Calculated properties

crystal, space group, method, remark, net moment [μB/atom]
Ta3SnH2, R32, DFT-r2SCAN, -, 0.00
Hg2SiTe4, I-4, r²SCAN+rVV10, -, 0.00
PdCl2, "Pnnm, no. 58", DFT-r2SCAN, -, 0.00
AuGa2, Fm-3m, DFT-r2SCAN, -, 0.00
CaAs3, "P-1, no. 2", DFT-r2SCAN, -, 0.00
Li5P, "P6/mmm, no. 191", DFT-r2SCAN, -, 0.00
AuBiS2, "Fd-3m, no. 227", r²SCAN+D4, -, 0.00
Ag2CuSbTe4, I-42m, DFT-r2SCAN, -, 0.00
Li2Ge3ON4, "Pca21, no. 29", r²SCAN+rVV10, -, 0.00
Th2CrN3, "Immm, no. 71", DFT-r2SCAN, -, 0.00
MgAu2SnS4, I-42m, r²SCAN+rVV10, -, 0.00
GaBe2LiS4, "I-4, no. 82", DFT-r2SCAN, -, 0.00
Tl2Na2SiTe4, "C2/c, no. 15", r²SCAN+rVV10, -, 0.00
Os2RuRe, "Pmm2, no. 25", DFT-r2SCAN, -, 0.00
Co2PrCaO6, "R32, no. 155", DFT-r2SCAN, 4f moments left out, 0.35
W4Rb2O13, "P1, no. 1", DFT-r2SCAN, -, 0.00
Ba2Na2OTe2, "I4/mmm, no. 139", r²SCAN+rVV10, -, 0.00
Os3Re, "P63/mmc, no. 194", DFT-r2SCAN, -, 0.00
Hg5ZrMg3, "P4/mmm, no. 123", r²SCAN+rVV10, -, 0.00
marcasite-type NaO2, -, r²SCAN+rVV10, -, 0.00
Bi5CsTe8, "C2/m, no. 12", r²SCAN+rVV10, -, 0.00
AlPS4, "P222, no. 16", r²SCAN+rVV10, -, 0.00
Si2N2IBr, Pc, r²SCAN+rVV10, -, 0.00
Li3Sn, P3m1, DFT-r2SCAN, -, 0.00
ZnBeSc2, "Fm-3m, no. 225", DFT-r2SCAN, -, 0.00
CdLi2GeS4, "I-4, no. 82", vdW-DF3-opt2, -, 0.00
Au3AgO6, "P1, no. 1", DFT-r2SCAN, -, 0.00
UBaO2Br6, "P1, no. 1", DFT-r2SCAN, -, 0.00
SnThSe, "P4/nmm, no. 129", DFT-PBEsol, -, 0.00
SrNi3Cd5, I4mm, DFT-r2SCAN, the magnetic order is undecided, 0.02
CdNiCa4, "F-43m, no. 216", DFT-r2SCAN, -, 0.00
Be4PtIr4Ru, "P4/mmm, no. 123", DFT-PBEsol, -, 0.00